Au2ScMg(10-10) (P6_3/mmc, no. 194), 11.8 Å thick layer by PBEsol => specific surface energy 1.62 J m-2
AuPd3Sb8(0001) (R-3, no. 148), 7.5 Å thick layer by HSE06 (remark: doubtful: it includes the strain energy of another functional's geometry) => specific surface energy 0.92 J m-2
CaZnSi (P63/mmc), (11-20) surface, 8.4 Å film by r²SCAN+rVV10 => specific surface energy 1.35 J m-2
ZnTi3N(10-10) (P6_3/mmc, no. 194), 14.7 Å thick layer by PBEsol => specific surface energy 2.16 J m-2